First-principles data

crystal	symmetry	theory	surface formation energy [J/m2]
PtGe$_3$O$_8$ (100) surface	#113	DFT (r2SCAN)	1.4